Calculations on HfTi2C2 in P3m1 with r²SCAN (remark: doubtful: it includes the strain energy of another functional's geometry) yield a formation energy of -0.84 eV/atom.

With GLLB-SC, we obtain for ordered Cd0.5Zn0.5Te in P-4m2 (+1% uniaxial strain parallel to [110]) a directional harmonic mean hole mass ⟨1/mh*⟩⁻¹ of 0.221 m_e.

Calculations on cobalt(III) selenide in R-3 with MS-PBEl yield a total magnetic moment per atom of 0.22 μB/atom.

With PBEsol+D3(BJ), we obtain for ordered InSb0.6As0.4 in C2 a theoretical band gap of 0.00 eV. Experimentally, InSb0.6As0.4 (alloy, F-43m) has an optical gap of 0.1 eV (298 K, approximate composition of gap minimum; may be raised by Moss-Burstein shift, optical absorption).

Calculations on Fe5Pt4Ni in P4/mmm (ε = +1.5% along [001], all other strain components zero) with BEEF-vdW yield a total magnetic moment per atom of 1.62 μB/atom.

Calculations on Mn2Ir3Zn in P4/mmm with OFR2 (remark: not the ground state; doubtful: it relaxed to a cell whose proportions differ from the given one's by over 8%) yield a total magnetic moment per atom of 0.94 μB/atom.

With r²SCAN, we obtain for Cr4Zn2CP in P-3m1 (remark: doubtful: it relaxed to a cell whose proportions differ from the given one's by over 8%) a formation energy of 0.10 eV/atom.

Calculations on Co2Pd8Ga in C2/m with PET-OMat-S (machine-learned potential) yield a B0 of 149 GPa.

With PET-OMAD-S (machine-learned potential), we obtain for CsScS2 in P6_3/mmc (at 1 GPa) an average volume per atom of 24.3 Å^3/atom.

With GGA-PBEsol, we obtain for Mg2GdPt9 in R-3m a theoretical band gap of 0.00 eV.

Calculations on Sn7S2Se2Te3 in R-3m with MACE-MPA-0 (machine-learned potential) yield an average volume per atom of 29.0 Å^3/atom.

With GGA-PBEsol, we obtain for Sc2NbSb in Ama2 a DOS near EF (about ±0.2 eV) of 1.089 states/eV per atom.

With r²SCAN, we obtain for W2Mo2CrN5 in P3m1 a theoretical band gap of 0.00 eV.

Calculations on ordered Mg0.25Cd0.75 in Pmmn with GGA-PBEsol yield a theoretical band gap of 0.00 eV. In experiments on Mg0.25Cd0.75 (DO_19, P63/mmc), the band gap is 0 eV (a metal, no gap).

Calculations on K2InBiI6 in R3 with DFT-LDA yield a lowest Γ-point phonon frequency excluding acoustic modes (imaginary reported as negative) of 27.35 1/cm.

With rVV10, we obtain for carbon dioxide in P4_2/mnm (starting from the P41212 structure) a B0 of 10 GPa. Measurements on CO2 (I, Pa-3) find a bulk modulus of 6 GPa (high-pressure phase, zero-pressure value).

With GGA-PBEsol, we obtain for Co3GaGe2 in P6/mmm an a of 4.958 Å, a c-axis length of 3.785 Å, a crystal density of 8.075 g/cm^3 and a ⟨dNN⟩ of 2.390 Å.

Calculations on LiCuS in Cmcm with GGA-PBEsol yield a formation energy of -0.73 eV/atom.

Calculations on NaB6C in Amm2 (+3% equibiaxial strain in (001)) with WC yield a theoretical band gap of 1.41 eV.

With GGA-PBEsol, we obtain for ordered Ge0.5Si0.5O2 in Cmmm a low-frequency dielectric constant of 12.5.

With PET-OMat-S (machine-learned potential), we obtain for Ti3GaC in Pm-3m (-3% equibiaxial strain in (001)) an average volume per atom of 13.8 Å^3/atom.

Calculations on strontium indate in Ama2 (+1.5% equibiaxial strain in (001)) with HSE yield a theoretical band gap of 2.84 eV. In the lab, unstrained SrIn2O4 (tunnel structure, Pnma) shows a band gap of 3.6 eV.

With MACE-MPA-0 (machine-learned potential), we obtain for Zr6GeBi2 in P-62m (ordered P-62m structure with 42% unlike-atom pairs) an elastic modulus C44 of 60.63 GPa, a max. Γ phonon freq. (computed cell) of 234.1 1/cm, a configurational energy relative to the ordered P-62m structure containing 50% unlike pairs of 119.0 meV atom⁻¹, a Poisson's ratio (Voigt–Reuss–Hill average) of 0.303, a polycrystalline longitudinal elastic wave velocity vl of 4.511 km s⁻¹ and a transverse sound velocity vt of the polycrystalline aggregate of 2.396 km s⁻¹.

Calculations on La4O3 in I4/mmm (-0.5% equibiaxial strain in (001)) with TPSS yield a DOS near EF (about ±0.2 eV) of 0.650 states/eV per atom.

With MACE-MPA-0 (machine-learned potential), we obtain for Mg3Y3PtAgAl in P-6 an elastic modulus C44 of 45.83 GPa, a Poisson's ratio (Voigt–Reuss–Hill average) of 0.314, a polycrystalline longitudinal elastic wave velocity vl of 4.182 km s⁻¹, a transverse sound velocity vt of the polycrystalline aggregate of 2.180 km s⁻¹ and a θD from elastic constants of 254.8 K.

With Stillinger-Weber (force field), we obtain for Cd4HgSe2Te3 in R3m (+3.6% uniaxial strain along [11-20], other dimensions held) an energy relative to the unstrained structure of 9.493 meV atom⁻¹ and an applied uniaxial stress (σ > 0 for tension) of 2.624 GPa.

Calculations on PtAu5 in P-62m (-3% uniaxial strain along [1-100], other dimensions held) with GGA-PBEsol yield a DOS near EF (about ±0.2 eV) of 0.322 states/eV per atom and an applied uniaxial stress (σ > 0 for tension) of -9.727 GPa.

Calculations on ordered NbW0.5Mo0.5 in Fm-3m with BLYP yield a DOS near EF (about ±0.2 eV) of 0.627 states/eV per atom and an average electron speed at the Fermi level of 7.794 10⁵ m/s.

With GGA-PBEsol, we obtain for CrCo5Cu2 in I4/mmm (remark: doubtful) a lowest Γ-point phonon frequency excluding acoustic modes (imaginary reported as negative) of 158.4 1/cm.

With LAK, we obtain for aluminum tetraoxycarbide in Cmc2_1 (+2% equibiaxial strain in (001), other strain components zero) an energy relative to the unstrained structure of 9.855 meV atom⁻¹ and an average in-plane stress (σxx + σyy)/2 (tensile > 0) of 6.399 GPa.

With GGA-PBEsol, we obtain for Cd2Ga2Sn3 in C2/c (ordered P-1 structure with 75% unlike-atom pairs) a DOS near EF (about ±0.4 eV) of 0.438 states/eV per atom, a max. Γ phonon freq. (computed cell) of 147.4 1/cm and a configurational energy relative to the ordered P-1 structure containing 50% unlike pairs of 1.060 meV atom⁻¹.

With HSE06+D3, we obtain for C7H7ClO4 in P-1 (+3% equibiaxial strain in (010)) a distance from chlorine to the furthest atom in its first coordination sphere of 1.721 Å.